First-principles data

With r²SCAN, we obtain for orthorhombic lanthanum selenite (space group Pnma, orthorhombic) a highest polar longitudinal frequency of 862 cm-1. With r²SCAN, we obtain for monoclinic KTlO (space group C2/m, monoclinic) a highest polar longitudinal frequency of 446 cm-1. Calculations on monoclinic TaVO4 (space group P21/c, monoclinic) with r²SCAN+U and HSE06 yield a highest polar longitudinal frequency of 817 cm-1. Calculations on monoclinic LaY15O24 (space group C2, monoclinic) with r²SCAN yield a highest polar longitudinal frequency of 616 cm-1. With r²SCAN and r²SCAN+rVV10, we obtain for monoclinic Ge4SiS6 (space group Cc, monoclinic) a highest polar longitudinal frequency of 557 cm-1. With r²SCAN, we obtain for tetragonal BaMgO2 (space group P4/nmm, tetragonal) a highest polar longitudinal frequency of 582 cm-1. Calculations on monoclinic InGeF7 (space group P21, monoclinic) with r²SCAN yield a highest polar longitudinal frequency of 724 cm-1. With r²SCAN and r²SCAN+rVV10, we obtain for cubic Au3VSe4 (space group P-43m, cubic) a highest polar longitudinal frequency of 283 cm-1. With r²SCAN+U and HSE06, we obtain for tetragonal ZnMnWO6 (space group P42nm, tetragonal) a highest polar longitudinal frequency of 870 cm-1. With r²SCAN, we obtain for CaTi2O5 (space group Pbam) a highest polar longitudinal frequency of 833 cm-1. With r²SCAN, we obtain for orthorhombic MgScGaO4 (space group Imma, orthorhombic) a highest polar longitudinal frequency of 742 cm-1. Calculations on monoclinic Cu2CdGeSe3S (space group Cm, monoclinic) with r²SCAN yield a highest polar longitudinal frequency of 349 cm-1. Calculations on rhombohedral Co2PdRhO6 (space group R3, rhombohedral) with r²SCAN+U and HSE06 yield a highest polar longitudinal frequency of 638 cm-1. Calculations on monoclinic CsC4O3SF9 (space group P21, monoclinic) with r²SCAN and r²SCAN+rVV10 yield a highest polar longitudinal frequency of 1338 cm-1. With r²SCAN, we obtain for trigonal ScGaTeO6 (space group P-31c, trigonal) a highest polar longitudinal frequency of 761 cm-1. With PBEsol+U, we obtain for tetragonal CuNiRhF6 (space group P42nm, tetragonal) a highest polar longitudinal frequency of 549 cm-1. Calculations on hexagonal KZnAs (space group P-6m2, hexagonal) with r²SCAN and r²SCAN+rVV10 yield a highest polar longitudinal frequency of 274 cm-1. Calculations on trigonal Ag2Sc2HfS6 (space group P-31m, trigonal) with r²SCAN yield a highest polar longitudinal frequency of 365 cm-1. Calculations on orthorhombic ScSbO4 (space group Cmmm, orthorhombic) with r²SCAN yield a highest polar longitudinal frequency of 837 cm-1. Calculations on monoclinic Ba2SrMoO6 (space group C2/m, monoclinic) with r²SCAN yield a highest polar longitudinal frequency of 701 cm-1. With r²SCAN and r²SCAN+rVV10, we obtain for orthorhombic Bi4Se3S3 (space group Pmc21, orthorhombic) a highest polar longitudinal frequency of 280 cm-1. With r²SCAN, we obtain for YSc3(BO3)4 (space group P-1) a highest polar longitudinal frequency of 1382 cm-1. Calculations on orthorhombic Ba3BP3O12 (space group Ibca, orthorhombic) with r²SCAN yield a highest polar longitudinal frequency of 1191 cm-1. Calculations on orthorhombic lithium antimonate (space group Pnna, orthorhombic) with r²SCAN yield a highest polar longitudinal frequency of 792 cm-1.